According to ωB97M-V/SMD//B3LYP-D4 with no outer waters, the [In(C₂HO₄)(H₂O)₅]²⁺ complex in water (octahedral, singlet, ligand bound by 1 carboxyl O, protonated at carboxyl O; ligand, in any protonation state: oxalate) has a Wiberg bond order from In to the ligand's carboxyl O of 0.39, a lowest Wiberg bond order from In to water of 0.31 and a highest Wiberg bond order from In to water of 0.33.